First-principles data

At the r²SCAN+rVV10 level, an α-In₂Se₃-type In₂S₂Se monolayer ordered S-In-S-In-Se upward (polar initial geometry, 4-coordinated metal lower and 6-coordinated metal upper, then relaxed) (remark: not checked against measurements; another form is lower than the polar one) shows a closest In–S contact around 4-coordinate In of 2.39 Å, a longest In-S distance for 4-coordinate In of 2.53 Å, a r(In–Se) at the 6-coordinate In site of 2.64 Å and a r(In–S) at the 6-coordinate In site of 2.78 Å.